DFT results

bare NiAl(110), I atom (bonded to 2 Ni of the surface; one of 2 alike) of intact adsorbed SiH2I2, coverage 1.08 per nm² by r2SCAN on r2SCAN+rVV10 geometries (remark: partly dissociated, with a bond stretched by over 18%) => Bader charge on I in the ground state -0.38 e, net Bader charge of the core-ionized iodine atom, core-hole charge included -0.04 e, extra electrons in the adsorbate's Bader volumes with the core hole relative to the ground state (overestimate of charge transfer) 0.71
amorphous HfO2 with 6.7 OH per nm², I atom (bonded to Hf, and to Hf of the surface) of intact adsorbed HfI4, coverage 0.84 per nm² by r2SCAN on r2SCAN+rVV10 geometries (remark: one small patch, and a learned potential made the glass) => Bader charge on I in the ground state -0.60 e, net Bader charge of the core-ionized iodine atom, core-hole charge included 0.06 e, extra electrons in the adsorbate's Bader volumes with the core hole relative to the ground state (overestimate of charge transfer) 0.15
zinc(II) oxide (space group P6₃mc), iodine on the oxygen site at the (101̄0) inversion domain boundary (IDB*), charge state +1 by DFT (r2SCAN) => Bader charge of I at the site nearest the fault plane -0.42 e, nearest-neighbour distance of I at the site closest to the fault plane 2.544 Å, Q_Bader(I), far from the fault -0.40 e, shortest bond length of I in the bulk-like region away from the fault 2.564 Å
bare Ir(111), I atom (bonded to 3 Ir of the surface) of reacted HfI4 (split into HfI3 (on Ir) and I (on Ir)), coverage 0.98 per nm² by r2SCAN on r2SCAN+rVV10 geometries (remark: other products may be lower) => Bader charge on I in the ground state 0.02 e, net Bader charge of the core-ionized iodine atom, core-hole charge included 0.15 e, extra electrons in the adsorbate's Bader volumes with the core hole relative to the ground state (overestimate of charge transfer) 0.90
Mo(110)-(2×1) with 0.5 ML of O in threefold hollow sites, I atom (bonded to Hf, and to 2 Mo of the surface) of intact adsorbed HfI4, coverage = 0.89/nm2 by r2SCAN on r2SCAN+rVV10 geometries => Bader charge on I in the ground state -0.40 e, net Bader charge of the core-ionized iodine atom, core-hole charge included 0.04 e, extra electrons in the adsorbate's Bader volumes with the core hole relative to the ground state (overestimate of charge transfer) 0.65
silanol-terminated SiO₂ (α-cristobalite, (101) face) with 4.9 single ≡Si–OH sites per nm², I atom (in HHfI2S; bonded to Hf; one of 2 alike) of the adsorbed product of the step O-HfI3* + H2S → O-HfI2(SH)* + HI (earlier: HfI4 binds at O-H and loses I as HI), coverage = 0.61/nm2 by r2SCAN on r2SCAN+rVV10 geometries (remark: the product may have lower forms) => Bader charge on I in the ground state -0.50 e, net Bader charge of the core-ionized iodine atom, core-hole charge included 0.16 e, extra electrons in the adsorbate's Bader volumes with the core hole relative to the ground state (overestimate of charge transfer) 0.14, highest minus lowest initial-state I 3d5/2 core-level shift (CLS) among like atoms 0.31 eV